First-principles data

- NaC$_3$ON$_3$ (space group Pbca): r²SCAN+rVV10 hole self-trapping energy 0.835 eV, depth of the self-trapped hole's level 1.98 eV
- silver zinc aluminum selenide AgZn$_2$AlSe$_4$ (space group I-42m): r²SCAN (remark: no self-trapped carrier was found) hole self-trapping energy 0.00 eV
- barium magnesium oxide BaMgO$_2$ (space group P3$_1$21): r²SCAN hole self-trapping energy 0.54 eV, depth of the self-trapped hole's level 1.45 eV, depth of the level of a hole self-trapped on O 1.45 eV
- GaCu$_2$BSe$_4$ (space group I-4): r²SCAN (remark: no self-trapped carrier was found) hole self-trapping energy 0.00 eV
- SnC$_6$P$_2$H$_{18}$Cl$_4$ (space group P2$_1$/c): r²SCAN+rVV10 hole self-trapping energy 0.648 eV, depth of the self-trapped hole's level 2.38 eV
- Zn$_4$Se$_3$S (space group P-43m): r²SCAN (remark: no self-trapped carrier was found) hole self-trapping energy 0.00 eV
- orthorhombic MgLiN: r²SCAN (remark: no self-trapped carrier was found) hole self-trapping energy 0.00 eV
- silver magnesium indium telluride AgMg$_2$InTe$_4$ (space group I-42m): r²SCAN+rVV10 (remark: no self-trapped carrier was found) hole self-trapping energy 0.00 eV
- Ag(TeO3)Cl (space group P-1): r²SCAN+rVV10 (remark: no self-trapped carrier was found) hole self-trapping energy 0.00 eV
- copper molybdenum oxide Cu$_2$MoO$_4$ (space group Fddd): r²SCAN (remark: no self-trapped carrier was found) hole self-trapping energy 0.00 eV
- ordered inverse spinel SnZn$_2$O$_4$ (space group P4$_1$22): r²SCAN hole self-trapping energy 0.426 eV, depth of the self-trapped hole's level 1.09 eV
- CdMgGe$_2$P$_4$ (space group I-4): r²SCAN (remark: no self-trapped carrier was found) hole self-trapping energy 0.00 eV